{"formula": "NbTi2Ru3", "sg": "P4/mmm", "case": "fixed ZrTi2Ru3 cell", "xc": "r²SCAN", "remark": "without LO-TO splitting", "maximum zone-center phonon frequency (no LO-TO splitting) [cm^-1]": 312}
{"formula": "CsAlSe3", "sg": "Cc", "xc": "BEEF-vdW", "remark": "without LO-TO splitting", "maximum zone-center phonon frequency (no LO-TO splitting) [cm^-1]": 385}
{"formula": "RbScMgBr6", "sg": "P312", "xc": "GGA-PBEsol", "remark": "without LO-TO splitting", "maximum zone-center phonon frequency (no LO-TO splitting) [cm^-1]": 292}
{"formula": "LaFeGe3", "sg": "I4mm", "case": "(001) in-plane biaxial strain of -1.5%", "xc": "r²SCAN", "remark": "without LO-TO splitting", "maximum zone-center phonon frequency (no LO-TO splitting) [cm^-1]": 307}